Simulation summary

A pair made of an O vacancy defect and a Nb substitutional on Zr (VO–NbZr) in baddeleyite (ZrO2) (charge -2, spin 1/2, on the O site with 4 Zr at a mean 2.21 Å, about C1 symmetry, nucleus: Zr with 6 O at 2.02 to 2.35 Å, 3.13 Å from the atom with the most spin) was studied in PBEsol on HSE06 geometries (remark: hardly checked against measurements for such a metal; the isotropic part is numerically unsure by about 3 MHz; the isotropic part lacks core polarization), where its isotropic ⁹¹Zr hyperfine coupling a equals 8.06 MHz.